compound	space group	system	theory	remark	surface energy [J/m²]
Ga3Al2As4Sb	Cm	(010) surface, 8.2 Å film	LDA	doubtful: it includes the strain energy of another functional's geometry	0.8
Sn2Cu2La3	Immm, No. 71	(100) facet, 6.6 Å film	LDA	doubtful: it includes the strain energy of another functional's geometry	1.2
Ti4IrCu	P4/mmm	(110) surface, 8.5 Å film	PBEsol	-	2.2
MoVNb2	Fm-3m, No. 225	(110) facet, 4.5 Å film	HSE06	doubtful: it includes the strain energy of another functional's geometry	2.7
CaNaClBr2	Cmcm, No. 63	(100) facet, 4.1 Å film	HSE06	-	0.2
Nb3Au2	I4/mmm	(110) surface, 9.5 Å film	HSE06	doubtful: it includes the strain energy of another functional's geometry	1.9
MoTiHf2Si2	P21/m, No. 11	(100) facet, 13.8 Å film	PBEsol	-	2.7
Ni4Cu3Zn	I4/mmm	(100) surface, 9.9 Å film	PET-OMat-S (machine-learned potential)	-	1.8